formula & space group & functional & result \\
\hline
monoclinic AsPt$_6$S$_{11}$ & P2/m & r²SCAN & MFP below which phonons contribute 50% of κ$_{lat}$ at 300 K (r²SCAN, BTE) 166.9 nm; fractional four-phonon contribution to the inverse lifetime of heat-carrying phonons at 300 K from Boltzmann transport theory at the r2SCAN level 6.0 % \\
rhombohedral IrO$_{12}$Y$_6$ & R$\bar{3}$ & r²SCAN & MFP below which phonons contribute 50% of κ$_{lat}$ at 300 K (r²SCAN, BTE) 45.7 nm; fractional four-phonon contribution to the inverse lifetime of heat-carrying phonons at 300 K from Boltzmann transport theory at the r2SCAN level 6.8 % \\
orthorhombic Ga$_4$KO$_8$Rb$_3$ & P2$_1$2$_1$2$_1$ & r2SCAN+rVV10 & MFP below which phonons contribute 50% of κ$_{lat}$ at 300 K (r²SCAN, BTE) 18.6 nm; average LTC at 300 K excluding isotope scattering, from r2SCAN Boltzmann transport calculations 1.31 W/(m K); fractional four-phonon contribution to the inverse lifetime of heat-carrying phonons at 300 K from Boltzmann transport theory at the r2SCAN level 21.0 % \\
Sc2IrO6 & P42/mnm & r²SCAN & MFP below which phonons contribute 50% of κ$_{lat}$ at 300 K (r²SCAN, BTE) 66.0 nm; fractional four-phonon contribution to the inverse lifetime of heat-carrying phonons at 300 K from Boltzmann transport theory at the r2SCAN level 4.1 %; relative increase in r²SCAN κ$_{lat}$ at T = 300 K on removing phonon-isotope scattering 0.2 % \\
ottemannite ditin trisulfide & - & r2SCAN+rVV10 & MFP below which phonons contribute 50% of κ$_{lat}$ at 300 K (r²SCAN, BTE) 13.7 nm; average LTC at 300 K excluding isotope scattering, from r2SCAN Boltzmann transport calculations 2.09 W/(m K); fractional four-phonon contribution to the inverse lifetime of heat-carrying phonons at 300 K from Boltzmann transport theory at the r2SCAN level 11.4 %; lattice thermal conductivity along the most conductive direction at 300 K (BTE, r2SCAN) 4.42 W/(m K) \\
AgAuAs$_{2}$Te$_{2}$ & P2$_{1}$, No. 4 & r2SCAN+rVV10 & MFP below which phonons contribute 50% of κ$_{lat}$ at 300 K (r²SCAN, BTE) 19.7 nm; fractional four-phonon contribution to the inverse lifetime of heat-carrying phonons at 300 K from Boltzmann transport theory at the r2SCAN level 31.1 % \\
orthorhombic O$_2$PbZn & Cmcm & r2SCAN+rVV10 & MFP below which phonons contribute 50% of κ$_{lat}$ at 300 K (r²SCAN, BTE) 30.9 nm; fractional four-phonon contribution to the inverse lifetime of heat-carrying phonons at 300 K from Boltzmann transport theory at the r2SCAN level 12.2 % \\
hexagonal CrMoS$_2$Se$_2$ & P$\bar{6}$m2 & r2SCAN+rVV10 & MFP below which phonons contribute 50% of κ$_{lat}$ at 300 K (r²SCAN, BTE) 121.9 nm; fractional four-phonon contribution to the inverse lifetime of heat-carrying phonons at 300 K from Boltzmann transport theory at the r2SCAN level 3.0 % \\
DySi3O & P-3m1 & r2SCAN+rVV10 & MFP below which phonons contribute 50% of κ$_{lat}$ at 300 K (r²SCAN, BTE) 45.6 nm; average LTC at 300 K excluding isotope scattering, from r2SCAN Boltzmann transport calculations 18.66 W/(m K); fractional four-phonon contribution to the inverse lifetime of heat-carrying phonons at 300 K from Boltzmann transport theory at the r2SCAN level 4.5 % \\
hexagonal B$_4$WY & P6/mmm & r²SCAN & MFP below which phonons contribute 50% of κ$_{lat}$ at 300 K (r²SCAN, BTE) 63.1 nm; fractional four-phonon contribution to the inverse lifetime of heat-carrying phonons at 300 K from Boltzmann transport theory at the r2SCAN level 8.0 % \\
trigonal Ag$_2$AuP$_6$Sn$_5$ & P$\bar{3}$m1 & r²SCAN & MFP below which phonons contribute 50% of κ$_{lat}$ at 300 K (r²SCAN, BTE) 11.9 nm; fractional four-phonon contribution to the inverse lifetime of heat-carrying phonons at 300 K from Boltzmann transport theory at the r2SCAN level 12.6 % \\
monoclinic O$_6$Tm$_3$Y & Pm & r²SCAN & MFP below which phonons contribute 50% of κ$_{lat}$ at 300 K (r²SCAN, BTE) 52.1 nm; average LTC at 300 K excluding isotope scattering, from r2SCAN Boltzmann transport calculations 4.33 W/(m K); fractional four-phonon contribution to the inverse lifetime of heat-carrying phonons at 300 K from Boltzmann transport theory at the r2SCAN level 10.0 % \\
orthorhombic Pd$_3$Pt$_5$Se$_8$ & Pmmm & r²SCAN & MFP below which phonons contribute 50% of κ$_{lat}$ at 300 K (r²SCAN, BTE) 105.0 nm; fractional four-phonon contribution to the inverse lifetime of heat-carrying phonons at 300 K from Boltzmann transport theory at the r2SCAN level 12.1 %; κ$_L$/κ$_L$,bulk for a grain size of 50 nm (r2SCAN, 300 K) 37 % \\
orthorhombic Ca$_3$Ga$_4$O$_9$ & Cmm2 & r²SCAN & MFP below which phonons contribute 50% of κ$_{lat}$ at 300 K (r²SCAN, BTE) 13.9 nm; fractional four-phonon contribution to the inverse lifetime of heat-carrying phonons at 300 K from Boltzmann transport theory at the r2SCAN level 18.0 % \\
monoclinic Ir$_2$MnSe$_4$ & C2/m & r²SCAN & MFP below which phonons contribute 50% of κ$_{lat}$ at 300 K (r²SCAN, BTE) 24.9 nm; fractional four-phonon contribution to the inverse lifetime of heat-carrying phonons at 300 K from Boltzmann transport theory at the r2SCAN level 7.3 % \\
monoclinic IrLa$_2$O$_6$ & P2$_1$/c & r²SCAN & MFP below which phonons contribute 50% of κ$_{lat}$ at 300 K (r²SCAN, BTE) 37.3 nm; fractional four-phonon contribution to the inverse lifetime of heat-carrying phonons at 300 K from Boltzmann transport theory at the r2SCAN level 4.3 %; κ$_L$/κ$_L$,bulk for a grain size of 50 nm (r2SCAN, 300 K) 58 % \\